Al(CH₃)Cl₂_ads on tungsten (110) was studied in RPBE//rev-vdW-DF2 (remark: the same calculation in rev-vdW-DF2 missed its lab check on binding energies; some starts fell apart, so it may be short-lived), where its harmonic Gibbs free energy of adsorption at 10 Pa and 200 °C equals -0.03 eV, its harmonic Gibbs free energy of adsorption at 10 Pa and 300 °C equals 0.23 eV and its harmonic Gibbs free energy of adsorption at 10 Pa and 400 °C equals 0.49 eV. The band of the bend of OH bonded to Si (the 2nd highest in wavenumber of 3 such; one mode per cell) at the reacting site after the step O-H* + HfCp(NMe2)3 → O-Hf(C5H5)(NMe2)2* + HNMe2 on α-cristobalite SiO2(101) with 4.9 single silanols per nm² (1.6 nm² cell) was studied in r2SCAN+rVV10 (remark: such values missed their lab check in r2SCAN+rVV10; the product may have lower forms), where its harmonic normal-mode frequency equals 1032 1/cm and its harmonic wavenumber after deuteration (H → D) equals 786 1/cm. Within PBEsol on r2SCAN geometries, the hexagonal stacking inclusion, four layers thick, on (111) in indium(III) phosphide (InP) (space group F4̄3m) (for the pair of bounding faces) is found to have a −eΔφ across the fault, going toward the cation face (φ = electrostatic potential) of 0.047 eV. Arsenic on the hafnium site (As_Hf) in baddeleyite-type hafnia (charge -1, atom: O with 1 As at 1.87 Å and 2 Hf at 2.11 to 2.12 Å, 1.9 Å from the defect) was studied in HSE06 ΔSCF on r2SCAN geometries (remark: such values missed their lab check), where its O 1s core-level shift relative to the same site in the perfect crystal equals 0.40 eV and its O 1s XPS chemical shift vs. the mean of all oxygen sites in the defect-free crystal equals 0.14 eV. Within r²SCAN, Co at the Rh/β-Si₃N₄ coincidence phase boundary, (111) plane of Rh against (0001) plane of β-Si₃N₄ (substituting at the Rh site of greatest compression, areal density one solute per 1.56 nm², 25:3 cell matching, rotation angle 30°, Si₃N₄ in-plane strains of 2% and 2%) (remark: not checked against measurements; an idealized interface, with no sites tried inside the Si3N4) is found to have a segregation energy relative to a substitutional site in bulk Rh (negative = favorable segregation) of -0.23 eV. Interstitial carbon (Cᵢ) diffusion in vanadium (V) (space group Im3̄m) (at the highest-energy saddle point for 3D diffusion, C coordinated by 8 V) was studied in r²SCAN (remark: run without spin, though r2SCAN would give the crystal moments), where its shortest carbon-vanadium distance equals 1.97 Å, its d(C–nearest ideal V site) equals 1.67 Å and its C jump distance equals 1.49 Å. Within LAK on r2SCAN geometries, a Ga atom (bonded to 4 O at 1.83 to 1.84 Å) in a-InGaZnO₄ model prepared by cooling at 270 K/ps (pristine structure from quench run 2) (remark: such values missed their lab check; a learned potential made the glass; the sign means little, as η is near 1) is found to have a ⁷¹Ga NMR quadrupolar coupling parameter C_Q of -13.2 MHz. Within r2SCAN+rVV10//rev-vdW-DF2, adsorbed RhCl₃ on Al/Rh-terminated RhAl(110) (remark: the same calculation in rev-vdW-DF2 missed its lab check on binding energies; some starts fell apart, so it may be short-lived) is found to have a harmonic Gibbs free energy of adsorption at 10 Pa and 200 °C of -3.57 eV, a harmonic Gibbs free energy of adsorption at 10 Pa and 300 °C of -3.29 eV and a harmonic Gibbs free energy of adsorption at 10 Pa and 400 °C of -3.01 eV. Within CCSD(T)//ωB97X-D3(BJ), the gas-phase ion-pair dissociation e⁻ + IrCl(PF₃) → Ir(PF₃)⁺ + Cl⁻ + e⁻ (remark: not checked against measurements) is found to have a minimum energy thermochemically required for the reaction at 0 K of 8.09 eV. A surface Rh atom (bonded to H and 9 Rh, and to C of the adsorbate; 0.1 Å above the adsorbate-free surface's top heavy atom) beside reacted CH2 (split into CH (on Rh) and H (on Rh)) on bare (111)-oriented rhodium surface (1.01 nm⁻² coverage) was studied in RPBE ΔSCF on r2SCAN+rVV10 geometries (remark: other products may be lower), where its Fermi-referenced Rh 3d5/2 XPS binding energy calibrated to a single measured peak equals 307.12 eV and its Rh 3d5/2 BE shift from the substrate signal equals -0.10 eV. Within r2SCAN on r2SCAN+rVV10 geometries, intact adsorbed MgCp2 on Si(100)-(2×1) with every dimer capped by one NH₂ and one H, the NH₂ groups aligned on one side of the row (0.85 nm⁻² coverage) (remark: partly dissociated, with a bond stretched by over 18%) is found to have a vacuum level with the adsorbate relative to that of the adsorbate-free surface of 1.00 eV. adsorbed CNH on Si–Ti-terminated C54-TiSi₂(131) (lattice constants ordered a < b < c) was studied in rev-vdW-DF2, where its Bader charge on the adsorbate (net) equals -2.13 e, its ΔΦ upon adsorption (1 adsorbate per 1.11 nm²) equals -0.13 eV and its harmonic ν_max of the adsorbate equals 3325 1/cm. Within harmonic transition-state theory on RPBE//rev-vdW-DF2, RuCl(CO)₃_ads → Ru(CO)₃_ads + Cl_ads on aluminum-terminated RuAl(100) is found to have a decadic logarithm of the forward rate coefficient in s⁻¹ at 200 °C of 13.0, a decadic logarithm of the forward rate coefficient in s⁻¹ at 300 °C of 13.1, a decadic logarithm of the forward rate coefficient in s⁻¹ at 400 °C of 13.1 and a log10(k_rev/s⁻¹) at 300 °C, per site at unit coverages of -4.2. the gas-phase reaction AuCl(N2) → AuCl + N2 was studied in PBE0-D3(BJ), where its Au-L bond length in the reactant (L = leaving ligand, bound through N) equals 1.949 Å, its total Mayer-Wiberg bond order to the leaving ligand equals 0.46, its reciprocal of the compliance constant of the bond that breaks equals 213 N/m, its Bader fragment charge of the leaving ligand before dissociation equals -0.02 e and its unrelaxed electronic dissociation energy equals 121 kJ/mol. the polar dissociation of an isolated Ir(CO)₂(NO) molecule to Ir(CO)(NO)⁻ and CO⁺ by electron impact was studied in PBE0-D3(BJ)//ωB97X-D3(BJ) (remark: not checked against measurements), where its minimum energy thermochemically required for the reaction at 0 K equals 14.17 eV. LaRhIn (space group P-62m) (r2SCAN structure) was studied in r2SCAN + Boltzmann transport with a constant mean free path (remark: not checked against measurements), where its three-axis average of the transverse orbital MR at a field-mean free path product of 100 T nm equals 3.1 %, its three-axis average of the transverse orbital MR at a field-mean free path product of 1000 T nm equals 67 %, its ordinary (orbital) longitudinal magnetoresistance averaged over three axes at a field–mean-free-path product of 100 T nm equals 1.8 % and its ordinary (orbital) longitudinal magnetoresistance averaged over three axes at a field–mean-free-path product of 1000 T nm equals 32 %. atomic O adsorbed on β-Si3N4(0001) with 6.0 Si-H and 6.0 NH per nm² (adsorbate density 0.67 nm^-2) was studied in r2SCAN+rVV10 (remark: at best metastable, as a reacted form is lower in r2SCAN+rVV10; a bond of the surface opens), where its Bader charge on the adsorbate (net, positive for electron loss) equals -1.08 e, its vacuum-level change caused by the adsorbate equals -0.02 eV and its magnitude of the net Hirshfeld spin moment on the adsorbate equals 0.00 μB. Within RPBE at r2SCAN's lattice, interstitial H next to interstitial H in C (space group Fd-3m) (charge 0, C3v symmetry, local vibrational mode: the 3rd highest of 3, a bend or wag of H across its bond to C, 2-fold degenerate) is found to have a mode frequency (harmonic) of 1843 1/cm. Ta substituting for Al at the Σ5 (210)[001] symmetric tilt grain boundary in L12 Al₃Sc (number of solute atoms per unit GB area = 0.89 nm⁻²) was studied in r²SCAN (remark: not checked against measurements), where its ΔE_seg, most stable site, referenced to the like site in bulk Al₃Sc (negative for binding) equals -0.75 eV. The reaction Br(g) → Br(surface) on initially bare Si0.5Ge0.5(100), with buckled dimers (p(2×2)), after adsorbing 9.8 Br per nm² (1.23 nm² cell) was studied in RPBE//r2SCAN+rVV10 (remark: r2SCAN+rVV10 missed its lab check on metals; a rebuilt layer, which a real surface needn't reach; one random arrangement of the alloy), where its average reaction energy from zero to this coverage equals -2.31 eV. Carbon on the zinc site (C_Zn) in zinc(II) oxide (ZnO) (orientationally averaged, 1×10²⁰ cm⁻³ defects in the +2 charge state, C displaced from the lattice site on relaxation, without phonon–carrier scattering) was studied in PBEsol (partly with r2SCAN force constants) + T-matrix and Boltzmann transport (remark: the same calculation in r2SCAN missed its lab check on dopants that give free carriers; the defect's scattering is probably a little low; rough, as an atom is too loosely held to be harmonic), where its lattice thermal conductivity κ_L at 300 K including only the force-constant perturbation of the defect equals 15.3 W m⁻¹ K⁻¹. Within scalar-relativistic r2SCAN, the P–In pair (neutral atoms, isolated) (lowest unrestricted SCF solution located) is found to have a ⟨S²⟩ at 0.6 Å of 0.29, a ⟨S²⟩ at 0.7 Å of 0.00, a ⟨S²⟩ at 0.8 Å of 0.00, a ⟨S²⟩ at 0.9 Å of 0.00, a ⟨S²⟩ at 1 Å of 0.00 and a ⟨S²⟩ at 1.1 Å of 0.00. The reaction [C6H17N2Si]* + RuCp2 → C5H5* + [C6H17N2Si]Ru(C5H5)* (RuCp2 = bis(cyclopentadienyl)ruthenium) at a full inhibitor layer of bis(dimethylamino)dimethylsilane (bound by SiMe2(NMe2)2 → SiC6H17N2* + ½ H2; 1.9 per nm²) on Ru (0001), bare (1.57 nm² supercell) was studied in optB88-vdW//r2SCAN+rVV10 (remark: not checked against measurements; an unconfirmed saddle), where its apparent barrier (transition state vs. separated reactants) equals 1.57 eV and its reaction barrier from the adsorbed state equals 2.45 eV. MoCl_ads on molybdenum (111) was studied in rev-vdW-DF2, where its Bader charge on the adsorbate (net) equals -0.46 e, its ΔΦ upon adsorption (1 adsorbate per 1.2 nm²) equals 0.22 eV and its harmonic ν_max of the adsorbate equals 291 1/cm.